Simulation summary

When AlB₃Sb₂As₂ (Cmm2) is calculated with PBEsol+D3 (remark: doubtful: it includes the strain energy of another functional's geometry), the mixing enthalpy with respect to P4̄3m AlB₃Sb₄ and P4̄3m AlB₃As₄ is 43.22 meV atom⁻¹.